Simulation summary

| Formula | Space group | Functional | Incompressibility [GPa] |
|---|---|---|---|
| Sc2PCl2 | P-3m1 | r2SCAN+rVV10 | 39 |
| YHf2N3 (yttrium hafnium nitride) | P-3m1, trigonal | r2SCAN meta-GGA | 240 |
| V3MoO6 (vanadium molybdenum oxide) | R-3, rhombohedral | r2SCAN+U | 204 |
| ScVSi (scandium vanadium silicide) | Pmmn, orthorhombic | r2SCAN+rVV10 | 118 |